Within SCAN, tetragonal Ni9Al2Si (space group P4/mmm, no. 123) is found to have an average DOS within approximately ±0.4 eV of the Fermi level of 0.874 states/eV per atom.